Q: What does PBEsol+SOC give for CeAsSb in P4/nmm (remark: doubtful: the average over energy may be far from the value at the Fermi level itself, and can even change the other way)?
A: The electronic DOS in a window of about ±0.4 eV centered on the Fermi energy is 1.604 states/eV per atom.

Task: estimate the r2SCAN result for Mg2Ge2P3As in Pm (under uniaxial strain of -2% in the [001] direction).
Answer: atomic volume 22.7 Å^3/atom

Q: What does PBEsol give for In2AsBi in I-42d?
A: The calculated band gap Eg is 0.00 eV.

Task: estimate the HSE06 result for Lu5FeAg4 in P4/mmm.
Answer: magnetic moment 0.30 μ_B/atom

Q: What does PET-OMat-S (machine-learned potential) give for Ni2CrTaO6 in R3 (remark: without LO-TO splitting)?
A: The top zone-centre optical mode is 758 cm-1.

Q: What does r2SCAN give for InB4N3P2 in R3m?
A: The heat of formation is -0.16 eV/atom.

Q: What does rev-vdW-DF2 give for Ge2MnSe4 in C2/m (spin-parallel state)?
A: The magnetic moment is 0.38 μ_B/atom.

Q: What does PBEsol+D3(BJ) give for Te2BiAsCl2 in Cm (remark: doubtful: it includes the strain energy of another functional's geometry)?
A: The heat of formation is -0.46 eV/atom.

Q: What does MACE-MPA-0 (machine-learned potential) give for Li2PbSnO4 in P-6m2?
A: The bulk modulus K is 75 GPa.

In the lab, unstrained CsPbI3 (phase not stated) shows a refractive index of 2.46 (at 435 nm).
Task: estimate the r2SCAN result for CsPbI3 in Cmcm (under biaxial strain of +0.8% in the (001) plane).
Answer: optical absorption threshold at 10 per micron 3.008 eV, optical reflectivity at a wavelength of 589 nm 16.87 %, refractive index n (λ = 589 nm) 2.394, k at 589 nm 0.000, refractive index n (λ = 193 nm) 1.810 and k at 193 nm 0.614

Task: estimate the MVS result for YB6 in Pm-3m (under biaxial strain of -2% in the (110) plane).
Answer: electronic DOS in a window of about ±0.2 eV centered on the Fermi energy 0.112 states/eV per atom

Task: estimate the PBEsol result for Ca2Ir4ZnSi3 in P-4m2.
Answer: heat of formation -0.80 eV/atom

Q: What does r2SCAN+D3(BJ) give for AlSBr in P21/m?
A: The density ρ is 2.905 g/cm3, the average nearest-neighbor distance is 2.254 Å, the lattice parameter a is 5.567 Å, the cell length b is 3.682 Å, the c-axis lattice parameter is 7.750 Å and the cell angle beta (conventional cell) is 91.14 degrees.

Q: What does HSE06 give for Tl2MnSnTe4 in I-42m (-2% biaxial strain in the (001) plane)?
A: The magnetic moment is 0.00 μ_B/atom.

Task: estimate the HSE06 result for InLiO2 in P63/mmc.
Answer: heat of formation -1.71 eV/atom

Q: What does r2SCAN+D3(BJ) give for Hf2TaS5Te in P3m1 ((0001)-plane biaxial strain: +1.6%, cell clamped out of plane)?
A: The average nearest-neighbor distance is 2.563 Å, the minimum first-shell distance around S is 2.503 Å and the longest S–neighbour distance in the first coordination sphere is 2.545 Å.

Task: estimate the HSE06 result for LaSr3Pd in I4mm.
Answer: bulk modulus K 17 GPa

Task: estimate the PBEsol result for NaAlAsH in P63mc.
Answer: single-crystal elastic constant C33 41.36 GPa, single-crystal elastic constant C44 20.22 GPa, Poisson's ratio (Hill) 0.224, polycrystalline longitudinal elastic wave velocity vl 4.998 km s⁻¹, transverse sound velocity vt of the polycrystalline aggregate 2.980 km s⁻¹ and θD^el 371.4 K

Task: estimate the HSE06+D3(BJ) result for Ti2ZrSeTe5 in P3m1 (on the lattice of Hf2ZrSeTe5).
Answer: calculated band gap Eg 0.00 eV

Task: estimate the HSE06 result for Ti3SSe2Te3 in P3m1.
Answer: calculated band gap Eg 0.00 eV

Q: What does vdW-DF-C09 give for CsRbLi2Br4 in Imm2 ([100]–[010] shear strain: +3.6%)?
A: The electron effective mass is 0.37 m0.

Task: estimate the optB88-vdW result for LaNiO4 in P-1.
Answer: magnetic moment 0.14 μ_B/atom

Q: What does HSE06 give for AlSiTaO6 in P42nm?
A: The calculated lowest direct band-gap energy E_dir is 4.024 eV.

Q: What does HSEsol give for InGa4AlAs6 in Pmm2 (with the lattice vectors of InGa4AlP6)?
A: The calculated lowest direct band-gap energy E_dir is 1.752 eV and the optical transition energy (median) is 5.093 eV.

Task: estimate the PET-OMat-S (machine-learned potential) result for Cu2HgSiSSe3 in Cm.
Answer: heat of formation -0.31 eV/atom

Task: estimate the r2SCAN result for Cu2B2S3Se in P1 (ordering with C2 symmetry, 50% of pairs unlike).
Answer: atomic volume 14.7 Å^3/atom

Q: What does OFR2 give for SrPt2Zn3 in P6/mmm (remark: doubtful: it includes the strain energy of another functional's geometry)?
A: The heat of formation is -0.61 eV/atom.

Task: estimate the HSE06+D3(BJ) result for In3Ga5Se5S3 in P3m1 (under biaxial strain of -0.75% in the (0001) plane).
Answer: calculated lowest direct band-gap energy E_dir 1.835 eV

Q: What does vdW-DF-C09 give for CdRhCl6 in R-3?
A: The electronic DOS in a window of about ±0.2 eV centered on the Fermi energy is 0.651 states/eV per atom.

Q: What does MACE-MPA-0 (machine-learned potential) give for AlIn2N2P in P3m1?
A: The Voigt–Reuss–Hill shear modulus is 31.66 GPa, the E_Hill is 85.68 GPa, the single-crystal elastic constant C11 is 130.3 GPa, the single-crystal elastic constant C12 is 60.40 GPa, the single-crystal elastic constant C13 is 76.39 GPa and the single-crystal elastic constant C33 is 226.1 GPa.

Q: What does EAM (force field) give for Fe7Co2Al3 in Cm?
A: The θD^el is 471.9 K.

Q: What does SOGGA give for Ni5CuGa4 in P4/mmm (under biaxial strain of -1.6% in the (001) plane)?
A: The electronic DOS in a window of about ±0.2 eV centered on the Fermi energy is 0.472 states/eV per atom and the average in-plane stress (σxx + σyy)/2 (tensile > 0) is -1.460 GPa.